When In5PAs2Sb2 in Imm2 (+1.2% shear strain between [100] and [001]) is calculated with PET-MAD-S 1.6 (machine-learned potential), the lowest zone-centre optic mode frequency (negative when imaginary) is 39.59 cm⁻¹.
We ran GGA-PBEsol on AgIn2NiBiSb in C2 and found that its elastic Debye temperature θ_D is 160.0 K.
We ran DFT-LDA on 4H-zinc(II) sulfide and found that its calculated bandgap energy is 2.20 eV. Experimentally, it has a band gap of 3.85 eV (4H).
We ran HSE03 on PdNi2AgCu2 in Cmmm (remark: doubtful) and found that its V/N is 16.1 Å3/atom.